First-principles data

MnSe (manganese selenide) in #194, (11-20) face, film thickness 9.4 Å / PBEsol (remark: not the ground state) / specific surface energy 0.70 J m⁻²
La2Rh in R-3m, (11-20) surface, 4.2 Å film / PBEsol / specific surface energy 1.03 J m⁻²